DFT results

- the gas-phase ligand exchange Rh(acac)(cod) + SiH3N(CH3)2 → Rh(N(CH3)2)(cod) + SiH3OC(CH3)(CHC(CH3)(O)), acac: acetylacetonate, cod: 1,5-cyclooctadiene: ωB97M-V//ωB97X-D3(BJ) (remark: not checked against measurements) 298 K reaction enthalpy 165.5 kJ/mol, ΔG_r at 1 bar and 100 °C 160.1 kJ/mol, ΔG_r at 1 bar and 200 °C 158.8 kJ/mol, ΔG_r at 1 bar and 300 °C 157.4 kJ/mol, ΔG_r at 1 bar and 400 °C 156.1 kJ/mol